Calculated properties

Crystal & Space group & Method & Formation energy per atom [eV per atom] \\
\hline
Au2AlGaO4 & No. 166 & GAM & -1.23 \\